First-principles data

Nb5Mo3 (space group P4/mmm); HSE12s; theoretical E_g: 0.00 eV
ordered Sn0.2Ge0.1Si0.7 (space group Imm2); r²SCAN; theoretical E_g: 0.28 eV
MgLa2Y (space group P4/mmm); HSEsol; theoretical E_g: 0.00 eV
HfSnPtSe6 (space group R3), under biaxial strain of +1.2% in the (0001) plane; HSE06+D3(BJ); theoretical E_g: 0.92 eV
ordered BeMgS0.5Te1.5 (space group P-4m2); mBJ; theoretical E_g: 2.69 eV
BaSrZn2SiGa (space group P3m1), on the lattice of BaSrZn2SiSn; HSE; theoretical E_g: 0.00 eV
MgB2GeN4 (space group I-42m); GW (G0W0 from HSE06); theoretical E_g: 4.88 eV
Cs2LiAg3F6 (space group C2); HSE; theoretical E_g: 3.23 eV
ordered HgAl1.5Ga0.5Se2 (space group Cm); GGA-PBEsol (remark: doubtful: the cells may differ in a second way, such as a distortion that only some of them made, so their differences needn't come from the stated change); theoretical E_g: 1.18 eV
ordered BaHf0.5Zr0.5N2 (space group I-4); M06-HF; theoretical E_g: 7.98 eV
MoSi2-type Au2Al (space group I4/mmm), +2% biaxial strain in the (110) plane; mBEEF; theoretical E_g: 0.00 eV [experimental value: unstrained Au2Al (phase not stated): band gap 0 eV (metallic, no gap)]
ordered Ge0.25Si0.75 (space group Cmcm), under biaxial strain of -1.5% in the (001) plane; r²SCAN; theoretical E_g: 0.51 eV
Al4N3P (space group Cm); GGA-PBEsol; theoretical E_g: 0.00 eV
ordered Mg0.5Zn0.5S0.5Se0.5 (space group R3m), under biaxial strain of -2.4% in the (10-10) plane; optB86b-vdW+U; theoretical E_g: 2.08 eV
zinc tungstate (space group P2/c), uniaxial strain ε = +2% along [010]; HSE; theoretical E_g: 4.50 eV
Ge7C (space group Amm2); DFT-LDA; theoretical E_g: 0.00 eV
YCoAl5 (space group P4/mmm), uniaxial strain ε = +3% along [100]; r²SCAN; theoretical E_g: 0.00 eV
ordered Hf0.5Zr0.5TiP (space group I4mm); HSE; theoretical E_g: 0.00 eV
RuCoNiAl3 (space group P4mm), +2% biaxial strain in the (001) plane; DFT-LDA; theoretical E_g: 0.00 eV
ordered AlAs0.4Sb0.6 (space group I-4m2), same cell size and shape as Ga5As2Sb3; HSE; theoretical E_g: 1.66 eV
Pd2AgAs (space group Fm-3m); PBEsol+DMFT; theoretical E_g: 0.00 eV
Zn2SSe (space group P3m1), +2.25% uniaxial strain along [0001], other dimensions held; PBE0; theoretical E_g: 3.15 eV
KNa3Te2 (space group P-4m2), on the lattice of KNa3Se2; DSH; theoretical E_g: 4.19 eV
Na3LiCl2I2 (space group C2); r²SCAN+D3(BJ); theoretical E_g: 4.37 eV
Ta2CrCo (space group Fm-3m), on the lattice of Ta2CrRu; r²SCAN+SOC; theoretical E_g: 0.00 eV
bismuth oxyselenide (space group I4/mmm); CAM-B3LYP; theoretical E_g: 3.75 eV
Ti6InSn (space group P-6m2); r²SCAN+SOC; theoretical E_g: 0.00 eV
Sr2CaIn2As4 (space group C2/m); HSE; theoretical E_g: 0.89 eV
TiTaCr4 (space group F-43m), +2% (110) biaxial strain, out-of-plane dimension fixed; SCAN+rVV10; theoretical E_g: 0.00 eV
ZnBiTe (space group Pmn21), same cell size and shape as NiBiTe; BEEF-vdW; theoretical E_g: 0.00 eV
NbMo2CrO6 (space group R3), same cell size and shape as VMo2CrO6; GGA-PBEsol; theoretical E_g: 0.00 eV
ScZr2N2 (space group Immm); HSE; theoretical E_g: 0.00 eV